DFT results

| Formula | Symmetry | Theory | Remark | Mixing enthalpy with respect to Pm-3m Ru3HgC and Pm-3m Ru3HgB [meV atom⁻¹] |
|---|---|---|---|---|
| Ru9Hg3B2C | P-3m1 | MS2 | doubtful: it includes the strain energy of another functional's geometry | 0.721 |